DFT results

Task: estimate the r²SCAN result for PaGe3 [Pm-3m].
Answer: ΔEf -0.41 eV/atom

Q: What does r²SCAN+rVV10 give for Nb5Sn2Te2 [C2/m]?
A: The ΔEf is -0.29 eV/atom.